First-principles data

wurtzite AlSb was studied in GW (G0W0@PBE), where its calculated band gap equals 1.61 eV. When AlSb (zincblende, F-43m) is measured, the band gap is 1.63 eV. A (10-10) slab of wurtzite ZnO in P63mc, hexagonal (5.7 Å slab) was studied in DFT (PBE), where its calculated band gap equals 1.30 eV. Experimentally, bulk ZnO (P63mc) has a band gap of 3.37 eV (300 K).